Relaxed structures from a DFT study of Co on Zr's site at the prismatic ⟨a⟩ edge dislocation in Zr (P63/mmc)

They can include metastable forms and reference structures, such as a clean host or a free molecule. Learned potentials proposed many of the starting structures, and made any amorphous part.

The defect in the dipole's cell (CoZr647), relaxed in PBEsol with the first 424 atoms held:
648
Lattice="42.8226 0 0 1.4974 33.2304 0 0 0 10.2462" pbc="T T T"
Zr 32.232 1.549 0.002
Zr 25.672 1.623 0.001
Zr 28.947 1.563 0.002
Zr 35.514 1.585 0.002
Zr 22.397 1.718 0.001
Zr 38.797 1.658 0.001
Zr 19.105 1.843 0.001
Zr 27.325 4.314 0.002
Zr 30.59 4.271 0.002
Zr 33.858 4.281 0.002
Zr 37.131 4.336 0.002
Zr 24.057 4.397 0.002
Zr 40.414 4.427 0.001
Zr 20.778 4.509 0.001
Zr 17.471 4.646 0.001
Zr 14.162 4.714 0.001
Zr 28.981 7.032 0.002
Zr 32.212 7.011 0.002
Zr 35.45 7.041 0.002
Zr 25.745 7.098 0.002
Zr 38.702 7.116 0.001
Zr 22.488 7.199 0.002
Zr 41.988 7.227 0.001
Zr 19.185 7.325 0.002
Zr 2.51 7.369 0
Zr 5.886 7.537 -0.001
Zr 15.815 7.493 0.002
Zr 9.193 7.571 0
Zr 12.492 7.559 0
Zr 27.467 9.833 0.002
Zr 30.615 9.784 0.002
Zr 33.768 9.786 0.002
Zr 36.917 9.84 0.002
Zr 24.33 9.92 0.002
Zr 40.05 9.937 0.001
Zr 21.213 10.041 0.002
Zr 43.151 10.082 0
Zr 18.153 10.219 0.001
Zr 3.355 10.304 0
Zr 6.324 10.525 0
Zr 15.158 10.459 0
Zr 9.267 10.57 -0.001
Zr 12.204 10.558 0.001
Zr 29.077 12.608 0.002
Zr 32.178 12.577 0.002
Zr 35.278 12.61 0.002
Zr 25.98 12.685 0.002
Zr 38.373 12.695 0.002
Zr 22.896 12.801 0.002
Zr 41.447 12.831 0.001
Zr 1.659 13.036 0
Zr 19.847 12.976 0.001
Zr 4.687 13.236 0
Zr 16.818 13.181 0.001
Zr 7.727 13.33 0
Zr 10.751 13.344 0
Zr 13.777 13.309 0.001
Zr 30.638 15.406 0.002
Zr 33.693 15.406 0.002
Zr 27.572 15.465 0.002
Zr 36.757 15.468 0.002
Zr 24.507 15.57 0.001
Zr 39.818 15.588 0.002
Zr 21.46 15.733 0.001
Zr 42.86 15.772 0.001
Zr 18.414 15.911 0.001
Zr 15.351 16.044 0
Zr 32.156 18.249 0.002
Zr 26.093 18.335 0.001
Zr 29.136 18.255 0.001
Zr 35.175 18.259 0.002
Zr 38.214 18.342 0.002
Zr 23.054 18.491 0.001
Zr 41.251 18.511 0.001
Zr 19.999 18.65 0.001
Zr 27.659 21.09 0.001
Zr 30.646 21.107 0.002
Zr 33.649 21.113 0.002
Zr 36.638 21.099 0.002
Zr 24.653 21.218 0.001
Zr 39.639 21.227 0.002
Zr 21.606 21.376 0
Zr 26.25 23.966 0.001
Zr 29.192 23.987 0.002
Zr 32.144 23.988 0.002
Zr 35.098 23.994 0.003
Zr 38.037 23.979 0.003
Zr 23.232 24.093 0
Zr 25.383 26.79 0
Zr 28.746 26.793 0
Zr 32.094 26.797 0.001
Zr 35.438 26.797 0.002
Zr 38.808 26.79 0.002
Zr 22.065 26.892 0
Zr 27.112 29.431 0.001
Zr 30.425 29.421 0.002
Zr 33.754 29.421 0.002
Zr 37.078 29.42 0.001
Zr 23.828 29.511 0.001
Zr 28.782 32.109 0.001
Zr 32.086 32.084 0.002
Zr 35.396 32.091 0.002
Zr 38.689 32.14 0.002
Zr 25.501 32.178 0.001
Zr 22.217 32.285 0.001
Zr 27.29 0.741 2.563
Zr 30.582 0.717 2.563
Zr 33.878 0.727 2.563
Zr 24.01 0.812 2.562
Zr 37.167 0.782 2.563
Zr 20.722 0.927 2.562
Zr 28.945 3.427 2.563
Zr 32.221 3.416 2.563
Zr 35.497 3.45 2.563
Zr 25.674 3.481 2.563
Zr 38.778 3.525 2.563
Zr 22.4 3.577 2.563
Zr 42.074 3.641 2.563
Zr 19.111 3.702 2.562
Zr 15.829 3.793 2.562
Zr 30.59 6.118 2.563
Zr 33.822 6.127 2.563
Zr 24.126 6.227 2.563
Zr 27.36 6.154 2.563
Zr 37.06 6.177 2.563
Zr 20.871 6.325 2.563
Zr 40.314 6.259 2.563
Zr 0.78 6.364 2.562
Zr 4.149 6.444 2.561
Zr 10.855 6.436 2.562
Zr 14.204 6.439 2.563
Zr 17.565 6.43 2.563
Zr 32.183 8.837 2.564
Zr 25.886 8.916 2.563
Zr 29.029 8.854 2.564
Zr 35.339 8.866 2.564
Zr 38.481 8.937 2.563
Zr 22.765 9.011 2.563
Zr 41.598 9.038 2.562
Zr 19.672 9.122 2.563
Zr 1.852 9.156 2.561
Zr 7.788 9.242 2.561
Zr 10.742 9.245 2.56
Zr 13.693 9.245 2.559
Zr 4.849 9.253 2.56
Zr 16.643 9.253 2.563
Zr 27.494 11.63 2.563
Zr 30.61 11.58 2.564
Zr 33.733 11.583 2.563
Zr 36.851 11.641 2.563
Zr 24.39 11.719 2.563
Zr 39.957 11.738 2.563
Zr 21.299 11.835 2.563
Zr 43.042 11.869 2.562
Zr 3.256 12.031 2.561
Zr 18.245 11.991 2.562
Zr 6.252 12.135 2.561
Zr 9.245 12.12 2.561
Zr 12.247 12.128 2.562
Zr 15.234 12.129 2.562
Zr 32.161 14.324 2.564
Zr 25.983 14.445 2.563
Zr 29.068 14.361 2.563
Zr 35.254 14.362 2.564
Zr 38.341 14.453 2.564
Zr 22.905 14.56 2.562
Zr 41.419 14.58 2.563
Zr 19.847 14.716 2.562
Zr 1.649 14.751 2.562
Zr 4.686 14.91 2.562
Zr 16.806 14.877 2.562
Zr 13.764 14.97 2.562
Zr 30.622 17.101 2.563
Zr 33.682 17.101 2.564
Zr 27.554 17.172 2.563
Zr 36.75 17.173 2.564
Zr 24.488 17.296 2.563
Zr 39.817 17.304 2.563
Zr 21.44 17.472 2.562
Zr 42.862 17.494 2.562
Zr 18.396 17.64 2.562
Zr 29.122 19.912 2.563
Zr 32.146 19.887 2.563
Zr 35.17 19.91 2.563
Zr 26.08 20.024 2.562
Zr 38.212 20.021 2.564
Zr 23.052 20.226 2.562
Zr 41.238 20.234 2.563
Zr 20.008 20.408 2.561
Zr 27.732 22.744 2.562
Zr 30.681 22.669 2.563
Zr 33.617 22.665 2.564
Zr 36.563 22.726 2.563
Zr 24.744 22.982 2.562
Zr 39.538 22.972 2.564
Zr 21.695 23.168 2.561
Zr 27.134 25.717 2.561
Zr 30.45 25.669 2.563
Zr 33.748 25.666 2.564
Zr 37.06 25.709 2.564
Zr 23.76 25.888 2.561
Zr 28.781 28.512 2.563
Zr 32.09 28.497 2.563
Zr 35.4 28.51 2.563
Zr 25.473 28.568 2.562
Zr 38.716 28.563 2.563
Zr 22.161 28.705 2.562
Zr 30.427 31.237 2.563
Zr 33.737 31.235 2.563
Zr 27.125 31.271 2.563
Zr 37.046 31.26 2.563
Zr 23.836 31.37 2.562
Zr 32.232 1.549 5.125
Zr 25.672 1.623 5.125
Zr 28.947 1.563 5.125
Zr 35.515 1.585 5.125
Zr 22.397 1.718 5.124
Zr 38.797 1.658 5.125
Zr 19.105 1.843 5.124
Zr 27.325 4.314 5.125
Zr 30.59 4.271 5.125
Zr 33.857 4.28 5.125
Zr 37.131 4.336 5.125
Zr 24.057 4.397 5.125
Zr 40.414 4.427 5.124
Zr 20.778 4.509 5.124
Zr 17.471 4.646 5.124
Zr 14.162 4.714 5.124
Zr 28.981 7.032 5.125
Zr 32.212 7.011 5.125
Zr 35.45 7.041 5.125
Zr 25.745 7.098 5.125
Zr 38.702 7.116 5.125
Zr 22.489 7.199 5.125
Zr 41.988 7.227 5.124
Zr 19.185 7.325 5.125
Zr 2.51 7.369 5.123
Zr 5.886 7.537 5.122
Zr 15.815 7.493 5.125
Zr 9.193 7.571 5.123
Zr 12.492 7.559 5.123
Zr 27.467 9.833 5.125
Zr 30.615 9.784 5.125
Zr 33.768 9.786 5.125
Zr 36.917 9.84 5.125
Zr 24.33 9.92 5.125
Zr 40.05 9.937 5.124
Zr 21.213 10.041 5.125
Zr 43.151 10.082 5.123
Zr 18.153 10.219 5.124
Zr 3.355 10.304 5.123
Zr 6.324 10.525 5.123
Zr 15.158 10.459 5.123
Zr 9.267 10.57 5.123
Zr 12.204 10.558 5.124
Zr 29.077 12.608 5.125
Zr 32.178 12.577 5.125
Zr 35.278 12.609 5.125
Zr 25.98 12.685 5.125
Zr 38.373 12.694 5.125
Zr 22.896 12.801 5.125
Zr 41.447 12.831 5.124
Zr 1.659 13.036 5.123
Zr 19.847 12.975 5.125
Zr 4.687 13.236 5.123
Zr 16.818 13.181 5.124
Zr 7.727 13.33 5.123
Zr 10.75 13.344 5.123
Zr 13.776 13.309 5.124
Zr 30.638 15.406 5.125
Zr 33.693 15.406 5.125
Zr 27.572 15.465 5.125
Zr 36.757 15.468 5.125
Zr 24.507 15.57 5.124
Zr 39.818 15.588 5.125
Zr 21.46 15.733 5.124
Zr 42.86 15.772 5.124
Zr 18.414 15.911 5.124
Zr 15.351 16.044 5.124
Zr 32.156 18.248 5.125
Zr 26.093 18.335 5.124
Zr 29.136 18.255 5.125
Zr 35.175 18.259 5.125
Zr 38.214 18.342 5.125
Zr 23.054 18.491 5.124
Zr 41.251 18.511 5.124
Zr 19.999 18.65 5.124
Zr 27.658 21.09 5.124
Zr 30.646 21.107 5.125
Zr 33.649 21.112 5.125
Zr 36.638 21.099 5.125
Zr 24.653 21.218 5.124
Zr 39.639 21.227 5.125
Zr 21.606 21.376 5.123
Zr 26.25 23.966 5.124
Zr 29.192 23.987 5.125
Zr 32.144 23.988 5.126
Zr 35.098 23.993 5.126
Zr 38.036 23.979 5.126
Zr 23.232 24.093 5.123
Zr 25.383 26.79 5.123
Zr 28.746 26.793 5.123
Zr 32.094 26.797 5.125
Zr 35.438 26.797 5.125
Zr 38.808 26.79 5.125
Zr 22.065 26.892 5.123
Zr 27.111 29.431 5.124
Zr 30.425 29.421 5.125
Zr 33.754 29.421 5.125
Zr 37.078 29.42 5.124
Zr 23.828 29.511 5.124
Zr 28.782 32.109 5.125
Zr 32.086 32.084 5.125
Zr 35.396 32.091 5.125
Zr 38.689 32.14 5.125
Zr 25.501 32.178 5.124
Zr 22.217 32.285 5.124
Zr 27.29 0.741 7.686
Zr 30.582 0.717 7.686
Zr 33.878 0.727 7.686
Zr 24.01 0.812 7.685
Zr 37.167 0.782 7.686
Zr 20.722 0.927 7.685
Zr 28.945 3.427 7.686
Zr 32.221 3.416 7.686
Zr 35.497 3.45 7.686
Zr 25.674 3.481 7.686
Zr 38.778 3.526 7.686
Zr 22.4 3.577 7.686
Zr 42.074 3.641 7.686
Zr 19.111 3.702 7.685
Zr 15.829 3.793 7.685
Zr 30.59 6.118 7.686
Zr 33.822 6.127 7.686
Zr 24.126 6.227 7.686
Zr 27.36 6.154 7.686
Zr 37.06 6.177 7.686
Zr 20.871 6.325 7.686
Zr 40.314 6.259 7.686
Zr 0.78 6.364 7.685
Zr 4.149 6.444 7.684
Zr 10.855 6.436 7.685
Zr 14.203 6.439 7.686
Zr 17.565 6.43 7.686
Zr 32.183 8.837 7.687
Zr 25.886 8.916 7.686
Zr 29.029 8.854 7.687
Zr 35.339 8.866 7.687
Zr 38.481 8.937 7.686
Zr 22.765 9.011 7.686
Zr 41.598 9.038 7.685
Zr 19.672 9.122 7.686
Zr 1.852 9.156 7.684
Zr 7.788 9.242 7.684
Zr 10.742 9.245 7.683
Zr 13.693 9.245 7.682
Zr 4.849 9.253 7.683
Zr 16.643 9.253 7.686
Zr 27.495 11.63 7.686
Zr 30.61 11.58 7.687
Zr 33.733 11.583 7.687
Zr 36.851 11.641 7.686
Zr 24.39 11.719 7.686
Zr 39.957 11.738 7.686
Zr 21.299 11.835 7.686
Zr 43.042 11.869 7.685
Zr 3.256 12.031 7.684
Zr 18.245 11.991 7.685
Zr 6.252 12.135 7.684
Zr 9.245 12.12 7.684
Zr 12.247 12.129 7.685
Zr 15.234 12.129 7.685
Zr 32.161 14.324 7.687
Zr 25.983 14.445 7.686
Zr 29.068 14.36 7.687
Zr 35.254 14.362 7.687
Zr 38.341 14.453 7.687
Zr 22.905 14.56 7.686
Zr 41.419 14.58 7.686
Zr 19.847 14.716 7.685
Zr 1.649 14.751 7.685
Zr 4.686 14.91 7.685
Zr 16.806 14.877 7.685
Zr 13.764 14.969 7.685
Zr 30.622 17.101 7.686
Zr 33.682 17.101 7.687
Zr 27.554 17.172 7.686
Zr 36.75 17.173 7.687
Zr 24.488 17.296 7.686
Zr 39.817 17.304 7.686
Zr 21.44 17.472 7.685
Zr 42.862 17.494 7.685
Zr 18.396 17.64 7.685
Zr 29.122 19.912 7.686
Zr 32.146 19.887 7.686
Zr 35.17 19.909 7.687
Zr 26.08 20.024 7.685
Zr 38.212 20.021 7.687
Zr 23.052 20.226 7.685
Zr 41.238 20.234 7.686
Zr 20.008 20.408 7.684
Zr 27.732 22.744 7.686
Zr 30.681 22.669 7.686
Zr 33.617 22.665 7.686
Zr 36.563 22.726 7.686
Zr 24.745 22.982 7.685
Zr 39.538 22.973 7.687
Zr 21.695 23.168 7.684
Zr 27.134 25.717 7.684
Zr 30.45 25.669 7.686
Zr 33.748 25.666 7.687
Zr 37.06 25.709 7.687
Zr 23.76 25.888 7.684
Zr 28.781 28.512 7.686
Zr 32.09 28.497 7.686
Zr 35.4 28.51 7.686
Zr 25.473 28.568 7.685
Zr 38.716 28.563 7.686
Zr 22.161 28.705 7.685
Zr 30.427 31.237 7.686
Zr 33.737 31.235 7.686
Zr 27.125 31.271 7.686
Zr 37.046 31.26 7.686
Zr 23.836 31.37 7.685
Zr 42.093 1.776 0.001
Zr 2.615 1.885 0.001
Zr 5.909 1.952 0.001
Zr 9.197 1.984 0.001
Zr 12.504 1.982 0.001
Zr 15.81 1.951 0.001
Zr 0.905 4.541 0.001
Zr 4.244 4.674 0
Zr 7.546 4.721 0
Zr 10.845 4.729 0
Zr 3.093 15.966 0.001
Zr 6.155 16.087 0.001
Zr 9.22 16.148 0
Zr 12.28 16.135 0
Zr 1.486 18.676 0.001
Zr 4.584 18.836 0.001
Zr 16.926 18.768 0
Zr 7.656 18.902 0
Zr 10.742 18.933 -0.001
Zr 13.833 18.872 0
Zr 42.688 21.382 0.002
Zr 2.951 21.51 0.001
Zr 18.524 21.493 0
Zr 15.428 21.578 0
Zr 6.084 21.679 0.001
Zr 9.188 21.695 0
Zr 12.284 21.681 0
Zr 41.056 24.098 0.002
Zr 1.328 24.21 0.002
Zr 20.149 24.205 0
Zr 4.448 24.298 0.001
Zr 17.043 24.296 -0.001
Zr 13.919 24.352 -0.001
Zr 7.573 24.461 0.001
Zr 10.774 24.473 0
Zr 42.156 26.892 0.002
Zr 2.611 27.001 0.001
Zr 18.798 26.994 0
Zr 5.89 27.064 0.001
Zr 9.152 27.091 0
Zr 15.534 27.075 0
Zr 40.37 29.482 0.002
Zr 20.534 29.638 0.001
Zr 43.672 29.625 0.002
Zr 4.122 29.733 0.001
Zr 7.455 29.74 0.001
Zr 17.252 29.734 0
Zr 10.734 29.825 0.002
Zr 13.991 29.779 0.001
Zr 41.975 32.24 0.002
Zr 2.464 32.383 0.002
Zr 5.794 32.426 0.002
Zr 18.929 32.402 0.001
Zr 9.076 32.461 0.002
Zr 12.344 32.504 0.001
Zr 15.651 32.484 0.002
Zr 9.148 23.498 2.545
Zr 4.19 26.145 2.546
Zr 17.173 26.114 2.55
Zr 5.718 28.942 2.543
Zr 12.362 28.943 2.546
Zr 9.096 28.975 2.524
Zr 14.002 31.66 2.55
Zr 40.459 0.89 2.563
Zr 0.946 1.034 2.561
Zr 17.436 1.04 2.562
Zr 4.257 1.072 2.57
Zr 7.548 1.085 2.572
Zr 10.853 1.123 2.568
Zr 14.158 1.116 2.562
Zr 2.579 3.763 2.563
Zr 5.877 3.781 2.565
Zr 9.186 3.784 2.568
Zr 12.515 3.804 2.562
Zr 7.512 6.422 2.565
Zr 7.722 14.983 2.562
Zr 10.739 14.993 2.562
Zr 3.096 17.694 2.561
Zr 6.149 17.789 2.561
Zr 9.207 17.844 2.561
Zr 12.258 17.844 2.562
Zr 15.325 17.764 2.561
Zr 1.473 20.436 2.566
Zr 16.926 20.533 2.561
Zr 4.566 20.614 2.568
Zr 13.822 20.646 2.552
Zr 7.633 20.654 2.552
Zr 10.725 20.686 2.564
Zr 42.586 23.172 2.561
Zr 2.885 23.325 2.566
Zr 18.586 23.294 2.56
Zr 15.453 23.389 2.562
Zr 6.05 23.512 2.609
Zr 12.295 23.494 2.556
Zr 40.438 25.89 2.563
Zr 20.443 26.015 2.56
Zr 43.755 26.02 2.555
Zr 13.92 26.178 2.55
Zr 7.474 26.386 2.636
Zr 42.035 28.704 2.563
Zr 2.475 28.831 2.562
Zr 18.876 28.817 2.561
Zr 15.615 28.9 2.567
Zr 40.346 31.348 2.564
Zr 20.541 31.496 2.563
Zr 43.65 31.496 2.563
Zr 4.106 31.61 2.555
Zr 7.416 31.609 2.576
Zr 10.724 31.64 2.595
Zr 17.268 31.594 2.561
Zr 10.493 26.356 2.886
Zr 42.097 1.77 5.124
Zr 2.613 1.867 5.124
Zr 5.909 1.909 5.124
Zr 9.188 1.926 5.124
Zr 15.808 1.948 5.124
Zr 12.498 1.967 5.124
Zr 0.908 4.538 5.124
Zr 4.245 4.66 5.123
Zr 7.542 4.699 5.123
Zr 10.843 4.715 5.123
Zr 3.093 15.969 5.124
Zr 6.156 16.092 5.123
Zr 12.281 16.134 5.123
Zr 9.219 16.151 5.123
Zr 1.492 18.68 5.124
Zr 4.588 18.839 5.123
Zr 16.928 18.764 5.124
Zr 7.656 18.917 5.123
Zr 10.739 18.93 5.123
Zr 13.84 18.872 5.123
Zr 42.694 21.386 5.125
Zr 2.974 21.532 5.125
Zr 18.525 21.492 5.123
Zr 12.32 21.645 5.123
Zr 15.429 21.579 5.123
Zr 6.127 21.697 5.125
Zr 9.17 21.701 5.123
Zr 41.055 24.094 5.125
Zr 1.323 24.213 5.125
Zr 20.154 24.202 5.123
Zr 4.451 24.345 5.124
Zr 10.786 24.321 5.123
Zr 17.05 24.297 5.123
Zr 13.921 24.354 5.122
Zr 7.82 24.665 5.123
Zr 42.155 26.885 5.125
Zr 2.571 26.994 5.124
Zr 15.604 27.049 5.123
Zr 18.806 26.987 5.123
Zr 5.737 27.074 5.124
Zr 12.463 27.107 5.123
Co 8.992 27.221 5.123
Zr 7.49 29.428 5.124
Zr 10.68 29.496 5.124
Zr 40.37 29.479 5.125
Zr 20.537 29.636 5.123
Zr 43.663 29.625 5.124
Zr 4.113 29.728 5.125
Zr 17.27 29.738 5.123
Zr 13.994 29.796 5.124
Zr 41.977 32.242 5.125
Zr 5.794 32.346 5.125
Zr 9.054 32.348 5.125
Zr 2.474 32.375 5.125
Zr 12.351 32.428 5.125
Zr 18.926 32.408 5.124
Zr 15.641 32.474 5.124
Zr 10.492 26.359 7.358
Zr 6.05 23.512 7.639
Zr 7.475 26.388 7.612
Zr 40.459 0.891 7.686
Zr 0.946 1.034 7.688
Zr 17.436 1.04 7.686
Zr 4.257 1.072 7.678
Zr 7.549 1.085 7.676
Zr 10.854 1.124 7.68
Zr 14.158 1.115 7.686
Zr 2.579 3.763 7.685
Zr 5.876 3.782 7.682
Zr 9.186 3.784 7.679
Zr 12.515 3.804 7.685
Zr 7.512 6.422 7.68
Zr 7.722 14.983 7.685
Zr 10.739 14.993 7.684
Zr 3.096 17.694 7.686
Zr 6.149 17.789 7.686
Zr 9.207 17.844 7.685
Zr 12.259 17.843 7.684
Zr 15.325 17.765 7.686
Zr 1.473 20.436 7.682
Zr 16.926 20.533 7.685
Zr 4.566 20.614 7.68
Zr 13.822 20.646 7.693
Zr 7.634 20.654 7.696
Zr 10.725 20.686 7.682
Zr 42.586 23.173 7.689
Zr 2.885 23.326 7.683
Zr 18.586 23.294 7.686
Zr 15.452 23.388 7.683
Zr 9.147 23.499 7.701
Zr 12.296 23.494 7.688
Zr 40.438 25.89 7.687
Zr 20.443 26.014 7.685
Zr 43.755 26.02 7.694
Zr 4.191 26.145 7.702
Zr 17.173 26.114 7.695
Zr 13.921 26.178 7.693
Zr 42.035 28.705 7.686
Zr 2.474 28.83 7.686
Zr 18.877 28.817 7.686
Zr 5.718 28.943 7.705
Zr 12.362 28.945 7.701
Zr 15.615 28.899 7.679
Zr 9.096 28.977 7.724
Zr 40.346 31.348 7.685
Zr 20.541 31.496 7.684
Zr 43.65 31.496 7.686
Zr 4.106 31.61 7.694
Zr 7.416 31.612 7.673
Zr 10.724 31.642 7.654
Zr 17.268 31.594 7.686
Zr 14.003 31.66 7.699
Zr 12.266 27.059 10.245

The defect in the perfect supercell (CoZr255), relaxed in PBEsol with the first 26 atoms held:
256
Lattice="25.4644 0 0 12.7322 22.0528 0 0 0 10.2462" pbc="T T T"
Zr 12.732 7.351 0
Zr 11.141 10.108 0
Zr 14.324 10.108 0
Zr 31.83 12.864 0
Zr 23.873 15.621 0
Zr 27.056 15.621 0
Zr 25.464 18.377 0
Zr 12.732 9.189 2.562
Zr 7.958 11.945 2.562
Zr 22.281 14.702 2.562
Zr 28.648 14.702 2.562
Zr 23.873 17.459 2.562
Zr 25.464 20.215 2.562
Zr 12.732 7.351 5.123
Zr 11.141 10.108 5.123
Zr 14.324 10.108 5.123
Zr 31.83 12.864 5.123
Zr 23.873 15.621 5.123
Zr 27.056 15.621 5.123
Zr 25.464 18.377 5.123
Zr 12.732 9.189 7.685
Zr 7.958 11.945 7.685
Zr 22.281 14.702 7.685
Zr 28.648 14.702 7.685
Zr 23.873 17.459 7.685
Zr 25.464 20.215 7.685
Zr 6.345 1.839 0.004
Zr 9.533 1.836 0.002
Zr 12.727 1.836 0
Zr 3.14 1.871 0.013
Zr 27.045 4.479 0.015
Zr 4.755 4.579 0.005
Zr 7.951 4.595 0.002
Zr 11.138 4.591 0.001
Zr 6.367 7.341 0.003
Zr 9.548 7.349 0.001
Zr 28.644 7.317 0.001
Zr 7.956 10.106 0.001
Zr 27.058 10.093 0
Zr 30.233 10.092 0.001
Zr 9.551 12.868 0.001
Zr 12.734 12.867 0.001
Zr 15.917 12.87 0.001
Zr 19.097 12.871 -0.001
Zr 25.465 12.86 -0.001
Zr 28.648 12.861 0
Zr 11.152 15.627 0.004
Zr 14.32 15.629 0.002
Zr 17.499 15.639 0.001
Zr 20.689 15.624 0.001
Zr 30.243 15.623 0
Zr 33.434 15.634 0.001
Zr 12.738 18.406 0.006
Zr 15.902 18.398 0.004
Zr 19.089 18.384 0.002
Zr 22.278 18.38 0.001
Zr 28.653 18.379 -0.001
Zr 31.845 18.383 0
Zr 35.043 18.398 0.002
Zr 20.68 21.139 0.003
Zr 23.87 21.134 0.001
Zr 27.061 21.134 -0.001
Zr 14.271 21.16 0.01
Zr 36.699 21.203 0.018
Co 24.818 2.209 0.318
Zr 23.932 0.936 2.536
Zr 1.506 0.966 2.487
Zr 25.48 3.614 2.531
Zr 22.308 3.659 2.535
Zr 27.061 6.413 2.546
Zr 35.034 20.218 2.548
Zr 4.737 0.922 2.556
Zr 7.937 0.92 2.569
Zr 11.131 0.918 2.562
Zr 14.324 0.918 2.56
Zr 17.514 0.915 2.561
Zr 20.714 0.911 2.555
Zr 3.203 3.683 2.591
Zr 6.376 3.682 2.567
Zr 9.55 3.675 2.563
Zr 12.734 3.675 2.562
Zr 15.92 3.674 2.559
Zr 19.11 3.667 2.556
Zr 4.789 6.442 2.57
Zr 7.965 6.434 2.566
Zr 11.143 6.431 2.562
Zr 14.327 6.431 2.56
Zr 17.513 6.427 2.558
Zr 20.702 6.426 2.556
Zr 23.889 6.412 2.553
Zr 6.368 9.19 2.563
Zr 9.55 9.188 2.562
Zr 15.917 9.184 2.56
Zr 19.101 9.185 2.559
Zr 22.287 9.183 2.559
Zr 25.465 9.18 2.554
Zr 28.643 9.176 2.564
Zr 11.141 11.943 2.562
Zr 14.326 11.941 2.562
Zr 17.508 11.943 2.562
Zr 20.689 11.945 2.56
Zr 23.874 11.94 2.56
Zr 27.056 11.94 2.559
Zr 30.237 11.94 2.561
Zr 9.55 14.699 2.562
Zr 12.734 14.692 2.567
Zr 15.915 14.7 2.563
Zr 19.093 14.709 2.562
Zr 25.464 14.7 2.56
Zr 31.834 14.704 2.561
Zr 11.14 17.439 2.571
Zr 14.323 17.445 2.568
Zr 17.494 17.475 2.569
Zr 20.682 17.464 2.563
Zr 27.057 17.459 2.56
Zr 30.243 17.459 2.559
Zr 33.431 17.468 2.564
Zr 12.736 20.193 2.59
Zr 15.89 20.246 2.554
Zr 19.081 20.224 2.558
Zr 22.272 20.218 2.562
Zr 28.651 20.215 2.561
Zr 31.837 20.216 2.555
Zr 3.127 1.816 5.131
Zr 6.332 1.842 5.126
Zr 9.535 1.837 5.125
Zr 12.728 1.836 5.123
Zr 15.919 1.837 5.12
Zr 19.112 1.835 5.12
Zr 22.308 1.822 5.124
Zr 25.474 1.834 5.15
Zr 4.774 4.597 5.132
Zr 7.955 4.592 5.126
Zr 11.139 4.592 5.124
Zr 14.325 4.593 5.121
Zr 17.513 4.591 5.117
Zr 20.702 4.588 5.102
Zr 23.901 4.58 5.121
Zr 27.023 4.597 5.126
Zr 15.92 7.349 5.12
Zr 19.105 7.349 5.117
Zr 22.291 7.342 5.118
Zr 28.637 7.335 5.128
Zr 6.367 7.353 5.127
Zr 9.552 7.35 5.124
Zr 25.471 7.356 5.116
Zr 7.957 10.108 5.125
Zr 17.508 10.108 5.121
Zr 20.692 10.107 5.119
Zr 23.875 10.109 5.121
Zr 27.055 10.111 5.121
Zr 30.235 10.099 5.125
Zr 9.55 12.866 5.124
Zr 12.735 12.863 5.125
Zr 15.916 12.869 5.124
Zr 19.097 12.87 5.123
Zr 22.282 12.865 5.122
Zr 25.466 12.866 5.122
Zr 28.648 12.864 5.123
Zr 11.141 15.62 5.128
Zr 14.325 15.627 5.127
Zr 17.5 15.635 5.124
Zr 20.689 15.624 5.124
Zr 30.241 15.622 5.123
Zr 33.428 15.629 5.124
Zr 12.732 18.379 5.134
Zr 15.895 18.407 5.125
Zr 19.098 18.384 5.126
Zr 22.282 18.377 5.124
Zr 28.647 18.376 5.122
Zr 31.828 18.377 5.122
Zr 35.024 18.396 5.13
Zr 17.509 21.133 5.125
Zr 20.684 21.132 5.126
Zr 23.87 21.134 5.124
Zr 27.057 21.134 5.122
Zr 30.24 21.133 5.122
Zr 33.422 21.126 5.117
Zr 14.315 21.198 5.13
Zr 36.588 21.164 5.128
Zr 4.727 0.934 7.696
Zr 7.932 0.92 7.684
Zr 11.129 0.919 7.686
Zr 14.321 0.919 7.684
Zr 17.509 0.919 7.681
Zr 20.702 0.916 7.675
Zr 25.464 3.635 7.744
Zr 3.176 3.688 7.678
Zr 6.368 3.681 7.688
Zr 9.546 3.675 7.687
Zr 12.73 3.674 7.684
Zr 15.915 3.676 7.68
Zr 19.096 3.674 7.678
Zr 22.262 3.686 7.653
Zr 4.783 6.441 7.688
Zr 7.961 6.434 7.684
Zr 11.141 6.431 7.686
Zr 14.324 6.431 7.683
Zr 17.508 6.431 7.68
Zr 20.688 6.434 7.678
Zr 23.878 6.421 7.673
Zr 27.044 6.401 7.7
Zr 6.366 9.189 7.688
Zr 9.549 9.188 7.686
Zr 15.915 9.187 7.683
Zr 19.097 9.189 7.68
Zr 22.281 9.185 7.68
Zr 25.463 9.177 7.684
Zr 28.637 9.176 7.685
Zr 11.14 11.944 7.685
Zr 14.325 11.944 7.686
Zr 17.505 11.945 7.684
Zr 20.688 11.947 7.683
Zr 23.873 11.941 7.683
Zr 27.054 11.939 7.686
Zr 30.236 11.94 7.686
Zr 9.549 14.701 7.687
Zr 12.732 14.696 7.685
Zr 15.914 14.704 7.687
Zr 19.091 14.712 7.685
Zr 25.464 14.699 7.686
Zr 31.834 14.705 7.686
Zr 11.139 17.446 7.689
Zr 14.319 17.454 7.689
Zr 17.491 17.479 7.683
Zr 20.68 17.465 7.687
Zr 27.057 17.459 7.686
Zr 30.244 17.462 7.686
Zr 33.429 17.472 7.686
Zr 12.716 20.217 7.678
Zr 15.877 20.247 7.695
Zr 19.078 20.226 7.691
Zr 22.27 20.218 7.687
Zr 28.651 20.215 7.684
Zr 31.839 20.219 7.685
Zr 35.035 20.241 7.703
Zr 23.912 0.943 7.753
Zr 1.512 0.968 7.798
Zr 15.921 1.838 10.243
Zr 19.11 1.832 10.242
Zr 22.299 1.872 10.238
Zr 14.325 4.593 10.245
Zr 17.51 4.592 10.243
Zr 20.693 4.596 10.236
Zr 23.854 4.558 10.235
Zr 15.918 7.35 10.244
Zr 22.293 7.346 10.24
Zr 25.472 7.323 10.243
Zr 19.103 7.353 10.243
Zr 17.509 10.11 10.245
Zr 20.692 10.104 10.243
Zr 23.877 10.101 10.243
Zr 22.284 12.862 10.245
Zr 30.248 21.135 10.244
Zr 33.448 21.14 10.245
Zr 17.476 21.152 10.245
